Relaxed structures from a DFT study of the gas-phase protolysis RuOF4 + H2O2 → RuO(OOH)F3 + HF

They can include metastable forms and fragments. Learned potentials proposed many of the starting structures.

A free molecule (3 F, 1 H, 3 O and 1 Ru atoms, singlet), relaxed in ωB97X-D3(BJ):
8
pbc="F F F"
Ru -0.26 -0.341 -0.642
F 0.817 -0.924 -2.02
F -0.278 -2.125 -0.185
F 0.947 1.055 -0.672
O -1.711 0.087 -1.139
O -0.21 -0.171 1.205
O -0.128 1.149 1.64
H 0.823 1.269 1.812

A free molecule (3 F, 1 H, 3 O and 1 Ru atoms, triplet), relaxed in ωB97X-D3(BJ):
8
pbc="F F F"
Ru 0.632 0.424 0.207
F 1.135 2.206 0.408
F -0.866 0.93 -0.816
F 0.544 0.275 2.03
O 1.908 -0.247 -0.547
O -0.334 -1.523 0.115
O -1.45 -1.511 -0.554
H -1.57 -0.553 -0.844

The reactants' complex (4 F, 2 H, 3 O and 1 Ru atoms, singlet), relaxed in ωB97X-D3(BJ):
10
pbc="F F F"
Ru -0.426 -0.229 -1.028
F -0.222 1.534 -0.453
F -1.877 -0.315 0.12
F -0.254 -2.027 -0.715
F 1.394 -0.218 -1.261
O -1.049 -0.095 -2.474
O 1.235 0.731 1.696
H 0.984 1.411 1.041
O 0.491 -0.389 1.238
H -0.276 -0.402 1.837

The reactants' complex (4 F, 2 H, 3 O and 1 Ru atoms, singlet), relaxed in ωB97X-V:
10
pbc="F F F"
Ru -0.419 -0.23 -1.005
F -0.232 1.536 -0.435
F -1.881 -0.333 0.127
F -0.242 -2.029 -0.71
F 1.4 -0.207 -1.236
O -1.038 -0.089 -2.453
O 1.249 0.707 1.662
H 0.998 1.407 1.026
O 0.462 -0.383 1.207
H -0.297 -0.38 1.817
